Relaxed structures from a DFT study of these cases:
- the reaction Y(NMe2)* + F* + HNMe2(g) → Y(NMe2)2* + HF(g) at a top Y atom (originally bonded to 3 O and 3 F) on fluorinated bixbyite Y2O3(111), with 3.1 F per nm²
- the reaction Y(NMe2)2* + F* → Y vacancy + YF(NMe2)2(g) at a top Y atom (originally bonded to 3 O and 3 F) on fluorinated bixbyite Y2O3(111), with 3.1 F per nm²
- the reaction Y* + 3 F* → Y vacancy + YF3(g) at a top Y atom (originally bonded to 3 O and 3 F) on fluorinated bixbyite Y2O3(111), with 3.1 F per nm²
- the reaction Y* + 3 F* + 2 HNMe2(g) → Y vacancy + YF(NMe2)2(g) + 2 HF(g) at a top Y atom (originally bonded to 3 O and 3 F) on fluorinated bixbyite Y2O3(111), with 3.1 F per nm²
- the reaction Y(NMe2)* + F* + Ga(NMe2)3(g) → Y(NMe2)2* + GaF(NMe2)2(g) at a top Y atom (originally bonded to 3 O and 3 F) on fluorinated bixbyite Y2O3(111), with 3.1 F per nm²
- the reaction Y* + 3 F* + 2 Ga(NMe2)3(g) → Y vacancy + YF(NMe2)2(g) + 2 GaF(NMe2)2(g) at a top Y atom (originally bonded to 3 O and 3 F) on fluorinated bixbyite Y2O3(111), with 3.1 F per nm²
- a top Y atom (originally bonded to 3 O and 3 F) carrying 1 NMe2 (the surface has 1 F fewer) on fluorinated bixbyite Y2O3(111), with 3.1 F per nm²
- a top Y atom (originally bonded to 3 O and 3 F) carrying 2 NMe2 (the surface has 2 F fewer) on fluorinated bixbyite Y2O3(111), with 3.1 F per nm²

They can include metastable forms and reference structures, such as a clean host or a free molecule. Learned potentials proposed many of the starting structures, and made any amorphous part.

A slab (C4F10H12N2O66Y48), relaxed in r2SCAN+rVV10 with the first 43 atoms held:
142
Lattice="14.9658 0 0 -7.4829 12.9608 0 0 0 27.5" pbc="T T F"
F 4.047 0.017 6.001
F 12.923 3.493 6
F 5.474 9.456 6.006
F 0.049 6.609 6.212
F -1.782 9.61 6.212
F 1.732 9.696 6.212
O 3.622 6.319 6.573
O -3.82 6.661 6.574
O 0.197 12.935 6.573
O 10.936 0.109 6.799
O 9.258 3.16 6.781
O 2.113 3.43 6.799
O 5.593 3.358 6.781
O 7.597 6.435 6.781
O 9.4 9.412 6.8
Y -1.973 5.538 7.064
Y 3.67 8.479 7.064
Y -1.698 11.896 7.064
Y 3.773 2.04 7.223
Y 7.346 2.067 7.154
Y 11.31 2.242 7.223
Y 9.499 5.325 7.154
Y 5.602 5.561 7.154
Y 7.366 8.671 7.223
Y 0 8.637 7.348
Y 1.765 5.469 7.401
Y -3.626 8.694 7.401
Y 1.86 11.75 7.401
Y 0.272 2.369 7.498
Y -5.563 11.536 7.499
Y 5.291 12.004 7.497
O 1.866 0.789 7.745
O 13.347 1.215 7.743
O 7.237 10.947 7.746
O 5.519 0.789 8.097
O 11.52 4.381 8.097
O -0.263 4.499 8.07
O 5.409 7.783 8.095
O 3.713 10.479 8.072
O -3.451 10.934 8.072
O -1.658 7.551 8.281
O 1.77 7.746 8.28
O -0.112 10.617 8.281
O 7.586 2.307 9.297
O 5.707 5.24 9.292
O 9.175 5.404 9.295
O 11.048 1.936 9.472
O 3.643 2.418 9.465
O 7.764 8.594 9.466
O 2.035 5.152 9.61
O -4.041 8.617 9.615
O 1.994 12.146 9.617
O 0.249 2.137 9.727
O -5.749 11.671 9.72
O 5.502 12.101 9.719
Y 2.109 0.926 10.113
Y 13.103 1.348 10.123
Y 7.237 10.67 10.108
Y 5.631 1.336 10.187
Y 10.994 4.198 10.188
Y 5.829 7.422 10.188
Y 0.002 4.326 10.29
Y 7.488 4.316 10.328
Y -3.74 10.793 10.293
Y 3.731 10.799 10.292
Y 3.976 4.432 10.435
Y 9.143 1.219 10.468
Y 1.873 7.284 10.505
Y 9.333 7.3 10.452
Y -2.116 7.694 10.506
Y 0.23 10.94 10.51
O -0.24 6.492 10.87
O 1.973 9.51 10.879
O -1.757 9.92 10.885
O 4.027 0.009 10.998
O 12.943 3.466 11
O 5.492 9.481 10.987
O 7.196 0.053 11.174
O 11.316 6.201 11.167
O 3.931 6.699 11.15
O 5.798 3.233 11.352
O 9.274 3.398 11.369
O 7.389 6.325 11.358
O 13.195 0.845 12.4
O 1.647 1.039 12.379
O 7.621 11.01 12.381
O 0.289 4.156 12.495
O 3.451 4.282 12.516
O 9.465 7.833 12.545
O -4.059 10.668 12.518
O 3.752 11.14 12.494
O 9.52 0.851 12.566
O 1.624 7.447 12.839
O -1.849 7.82 12.827
O 0.198 10.636 12.832
Y -0.238 6.263 13.099
Y 2.175 9.637 13.107
Y -1.958 10.025 13.117
Y -1.755 3.165 13.199
Y 5.615 9.896 13.193
Y -3.865 12.884 13.198
Y 3.652 6.412 13.383
Y -3.753 6.583 13.397
Y -7.461 12.946 13.385
Y 0.098 12.908 13.405
Y 1.976 3.111 13.516
Y 9.356 3.063 13.52
Y 5.478 3.333 13.498
Y 7.624 6.56 13.506
Y 9.185 9.696 13.531
Y 11.298 0.139 13.563
O -2.077 5.205 13.817
O 4.014 8.549 13.767
O -1.944 12.148 13.832
O 7.353 2.187 13.898
O 9.392 5.275 13.889
O 5.698 5.499 13.883
O 3.843 1.992 13.982
O 11.35 2.336 14.04
O 7.251 8.649 13.989
F 0.007 2.151 14.394
F 1.988 5.172 14.584
F -3.916 8.694 14.555
F 1.983 11.99 14.566
N 5.496 11.82 14.936
N -5.847 12.06 14.997
H 13.35 0.958 15.192
H 2.901 0.788 15.433
H 7.814 10.391 15.395
H 4.887 9.802 15.46
C 13.259 0.031 15.769
C -6.333 10.97 15.846
C 5.123 10.777 15.905
C -5.004 12.854 15.902
H -5.53 10.268 16.158
H -4.161 12.27 16.308
H 6.699 12.901 16.368
H 12.45 0.227 16.492
H 4.215 11.063 16.46
H 5.91 10.601 16.652
H 1.903 0.249 16.771
H 8.212 11.345 16.79

A slab (C4F10H12N2O66Y48), relaxed in r2SCAN+rVV10 with the first 43 atoms held:
142
Lattice="14.9658 0 0 -7.4829 12.9608 0 0 0 27.5" pbc="T T F"
F 4.047 0.017 6.001
F 12.923 3.493 6
F 5.474 9.456 6.006
F 0.049 6.609 6.212
F -1.782 9.61 6.212
F 1.732 9.696 6.212
O 3.622 6.319 6.573
O -3.82 6.661 6.574
O 0.197 12.935 6.573
O 10.936 0.109 6.799
O 9.258 3.16 6.781
O 2.113 3.43 6.799
O 5.593 3.358 6.781
O 7.597 6.435 6.781
O 9.4 9.412 6.8
Y -1.973 5.538 7.064
Y 3.67 8.479 7.064
Y -1.698 11.896 7.064
Y 3.773 2.04 7.223
Y 7.346 2.067 7.154
Y 11.31 2.242 7.223
Y 9.499 5.325 7.154
Y 5.602 5.561 7.154
Y 7.366 8.671 7.223
Y 0 8.637 7.348
Y 1.765 5.469 7.401
Y -3.626 8.694 7.401
Y 1.86 11.75 7.401
Y 0.272 2.369 7.498
Y -5.563 11.536 7.499
Y 5.291 12.004 7.497
O 1.866 0.789 7.745
O 13.347 1.215 7.743
O 7.237 10.947 7.746
O 5.519 0.789 8.097
O 11.52 4.381 8.097
O -0.263 4.499 8.07
O 5.409 7.783 8.095
O 3.713 10.479 8.072
O -3.451 10.934 8.072
O -1.658 7.551 8.281
O 1.77 7.746 8.28
O -0.112 10.617 8.281
O 7.572 2.319 9.292
O 5.696 5.241 9.295
O 9.172 5.412 9.297
O 11.048 1.942 9.465
O 3.639 2.423 9.466
O 7.762 8.596 9.471
O 2.038 5.149 9.614
O -4.036 8.612 9.616
O 2 12.144 9.61
O 0.248 2.142 9.72
O -5.751 11.672 9.721
O 5.503 12.103 9.727
Y 2.104 0.929 10.109
Y 13.107 1.358 10.112
Y 7.243 10.671 10.125
Y 5.622 1.333 10.189
Y 10.992 4.205 10.187
Y 5.83 7.418 10.187
Y 0.002 4.32 10.293
Y 7.481 4.323 10.328
Y -3.737 10.789 10.291
Y 3.733 10.796 10.291
Y 9.138 1.224 10.435
Y 3.975 4.429 10.451
Y 1.874 7.277 10.505
Y 9.335 7.306 10.467
Y -2.11 7.687 10.51
Y 0.237 10.938 10.505
O -0.234 6.476 10.883
O 1.977 9.501 10.869
O -1.742 9.912 10.878
O 4.006 0.011 10.988
O 12.943 3.479 10.997
O 5.489 9.472 11.001
O 7.197 0.051 11.151
O 11.319 6.203 11.174
O 3.934 6.695 11.167
O 5.792 3.233 11.358
O 9.265 3.402 11.352
O 7.382 6.328 11.367
O 13.239 0.9 12.376
O 1.617 1.092 12.382
O 7.632 11.001 12.401
O 9.531 0.845 12.515
O 0.273 4.111 12.519
O 3.448 4.275 12.544
O -4.042 10.633 12.496
O 3.735 11.128 12.497
O 9.463 7.817 12.563
O 1.631 7.444 12.827
O -1.832 7.813 12.834
O 0.22 10.64 12.839
Y -0.226 6.25 13.116
Y 2.175 9.616 13.098
Y -1.95 10.025 13.106
Y -1.742 3.166 13.2
Y 5.615 9.854 13.2
Y -3.899 12.871 13.193
Y -0.002 0.023 13.387
Y 3.655 6.413 13.397
Y -3.751 6.589 13.405
Y 0.103 12.915 13.384
Y 11.28 0.152 13.517
Y 1.976 3.104 13.532
Y 9.339 3.075 13.497
Y 5.471 3.318 13.505
Y 7.631 6.567 13.519
Y 9.193 9.709 13.564
O -2.071 5.199 13.83
O 4.01 8.554 13.817
O -1.93 12.16 13.768
O 7.354 2.182 13.883
O 9.392 5.271 13.897
O 5.698 5.491 13.888
O 3.849 1.95 13.989
O 11.318 2.327 13.983
O 7.263 8.656 14.039
F 5.613 11.887 14.396
F 1.92 5.216 14.557
F -3.911 8.67 14.573
F 2.004 12.101 14.586
N -5.508 11.818 14.934
N -0.064 1.872 14.994
H 7.454 11.087 15.189
H 2.03 1.536 15.371
H 12.816 2.162 15.451
H -3.462 12.326 15.464
C 1.134 1.973 15.83
C 8.313 11.446 15.768
C -1.158 2.219 15.912
C -4.417 12.013 15.903
H 1.364 3.017 16.138
H -1.048 3.235 16.327
H -4.193 11.075 16.436
H -7.022 12.268 16.405
H 8.555 10.619 16.458
H -4.671 12.761 16.668
H 1.019 1.427 16.778
H 13.782 1.534 16.774

A slab (C4F10H12N2O66Y48), relaxed in r2SCAN+rVV10 with the first 43 atoms held:
142
Lattice="14.9658 0 0 -7.4829 12.9608 0 0 0 27.5" pbc="T T F"
F 4.047 0.017 6.001
F 12.923 3.493 6
F 5.474 9.456 6.006
F 0.049 6.609 6.212
F -1.782 9.61 6.212
F 1.732 9.696 6.212
O 3.622 6.319 6.573
O -3.82 6.661 6.574
O 0.197 12.935 6.573
O 10.936 0.109 6.799
O 9.258 3.16 6.781
O 2.113 3.43 6.799
O 5.593 3.358 6.781
O 7.597 6.435 6.781
O 9.4 9.412 6.8
Y -1.973 5.538 7.064
Y 3.67 8.479 7.064
Y -1.698 11.896 7.064
Y 3.773 2.04 7.223
Y 7.346 2.067 7.154
Y 11.31 2.242 7.223
Y 9.499 5.325 7.154
Y 5.602 5.561 7.154
Y 7.366 8.671 7.223
Y 0 8.637 7.348
Y 1.765 5.469 7.401
Y -3.626 8.694 7.401
Y 1.86 11.75 7.401
Y 0.272 2.369 7.498
Y -5.563 11.536 7.499
Y 5.291 12.004 7.497
O 1.866 0.789 7.745
O 13.347 1.215 7.743
O 7.237 10.947 7.746
O 5.519 0.789 8.097
O 11.52 4.381 8.097
O -0.263 4.499 8.07
O 5.409 7.783 8.095
O 3.713 10.479 8.072
O -3.451 10.934 8.072
O -1.658 7.551 8.281
O 1.77 7.746 8.28
O -0.112 10.617 8.281
O 7.586 2.308 9.296
O 5.709 5.236 9.292
O 9.173 5.405 9.294
O 11.046 1.942 9.466
O 3.647 2.415 9.46
O 7.761 8.599 9.466
O 2.035 5.145 9.613
O -4.042 8.622 9.611
O 1.996 12.142 9.616
O 0.25 2.136 9.725
O -5.75 11.676 9.719
O 5.496 12.102 9.724
Y 2.111 0.933 10.109
Y 13.101 1.36 10.121
Y 7.238 10.678 10.115
Y 5.633 1.33 10.188
Y 10.999 4.206 10.188
Y 5.83 7.413 10.182
Y 0.007 4.307 10.309
Y 7.491 4.314 10.331
Y -3.742 10.798 10.291
Y 3.726 10.796 10.294
Y 3.977 4.422 10.438
Y 9.329 7.305 10.449
Y 9.148 1.222 10.454
Y 1.876 7.265 10.506
Y -2.126 7.702 10.494
Y 0.235 10.937 10.511
O -0.253 6.481 10.863
O 1.968 9.489 10.879
O -1.752 9.928 10.88
O 4.02 0.012 10.998
O 12.948 3.479 10.994
O 5.485 9.474 10.982
O 7.205 0.051 11.172
O 11.309 6.214 11.162
O 3.935 6.691 11.152
O 5.804 3.223 11.354
O 9.28 3.399 11.371
O 7.391 6.325 11.354
O 13.194 0.898 12.377
O 1.64 1.092 12.376
O 7.634 11.038 12.382
O 9.551 0.854 12.542
O 3.452 4.244 12.512
O 9.456 7.845 12.539
O -4.053 10.661 12.512
O 3.718 11.118 12.503
O 0.286 4.138 12.557
O 1.616 7.403 12.85
O -1.867 7.836 12.815
O 0.211 10.636 12.847
Y -0.289 6.279 13.066
Y 2.167 9.597 13.105
Y -1.958 10.039 13.112
Y -1.787 3.157 13.236
Y 5.6 9.845 13.176
Y -3.881 12.875 13.198
Y 0.021 0.047 13.372
Y 3.681 6.391 13.399
Y -3.774 6.603 13.394
Y 0.108 12.912 13.403
Y 11.294 0.143 13.546
Y 9.358 3.061 13.524
Y 5.476 3.315 13.499
Y 7.631 6.557 13.501
Y 9.175 9.716 13.534
Y 1.997 3.091 13.571
O -2.114 5.224 13.808
O 4.005 8.544 13.807
O -1.941 12.163 13.809
O 7.364 2.182 13.89
O 9.395 5.273 13.887
O 5.72 5.478 13.867
O 3.847 1.964 14.015
O 7.248 8.642 13.983
O 11.335 2.302 14.092
F 5.652 11.812 14.376
F -3.937 8.7 14.565
F 1.994 12.086 14.597
F 2.269 5.144 14.687
N -0.17 2.156 14.912
N -5.78 12.035 14.953
H 0.308 4.247 15.067
H 7.615 10.588 15.251
H 3.218 0.52 15.501
H 14.148 0.199 15.605
C -0.004 3.401 15.682
C 8.457 11.062 15.771
C -0.649 1.225 15.943
C -4.846 12.647 15.912
H -0.942 3.715 16.167
H -5.858 10.247 16.16
H -4.14 11.912 16.328
H 13.35 1.55 16.36
H 0.742 3.296 16.487
H 8.017 11.519 16.669
H 2.096 0.12 16.768
H 0.057 1.151 16.783
